Calculations on a (010)-cut slab of Ir2Pt (around 12 angstroms thick, outermost iridium swapped out for cobalt) with r2SCAN yield a calculated band gap of 0.00 eV. Calculations on the (110) surface of Rb4HfTe4 in I-42m (20.9 Å film) with r2SCAN yield an ionization potential of 4.32 eV. Calculations on GaAlNAs in P2221 with PBEsol yield a density of states within about 0.2 eV of the Fermi level of 0.184 states/eV per atom, a shear modulus (Hill average) of 45.47 GPa, a Young's modulus (Hill average) of 119.6 GPa, a Poisson's ratio (Hill average) of 0.315, a Vickers hardness (empirical estimate) of 6.866 GPa and a longitudinal speed of sound in a polycrystal of 5.909 km/s. With HSE06, we obtain for the (10-10) face of Sc6PtTe2 in P-62m (20.1 Å thin film) a calculated band gap of 0.00 eV. With HSE06, we obtain for a neutral H interstitial defect (H_i) in In6N5As in Cm (supercell size: 36 atoms) a calculated gap between filled and empty levels of 0.000 eV. With PBEsol, we obtain for substitutional Sn on the Bi site (Sn_Bi) (site 2 of 2) in IrBi2O6 in Pc (12.5% Sn-doped) (remark: doubtful: the cells may differ in a second way, such as a distortion that only some of them made, so their differences needn't come from the stated change) a density of states within about 0.4 eV of the Fermi level of 0.508 states/eV per atom. Calculations on the (001) face of Au2Cu in I4/mmm (5.5 Å thin film) with EAM (force field) yield a surface energy of 1.11 J/m2. Calculations on the (010) face of MoRuNi in P21/m (6.3 Å thin film) with HSE06 yield a calculated band gap of 0.00 eV. Calculations on the (001) face of YGaF6 in Fm-3m (16.2 Å thin film) with r2SCAN yield a surface energy of 0.72 J/m2. With MS2, we obtain for a neutral vacant I site (Va_I) (5-fold site) in rubidium hexaiodopalladate in I4/m (supercell size: 36 atoms) a net spin moment of the cell of 1 μB and a largest spin moment on one atom of 0.377 μB. In the lab, MgTi2O5 (Cmcm) shows a band gap of 3.4 eV (pseudobrookite). With HISS, we obtain for karrooite (magnesium dititanate) in Cmcm a calculated widest gap near the Fermi level of 5.402 eV and a calculated gap between filled and empty levels of 5.402 eV. Calculations on V2MnBr6 in C2/m with r2SCAN+rVV10 (remark: not the ground state) yield a largest spin moment on one atom of 4.618 μB.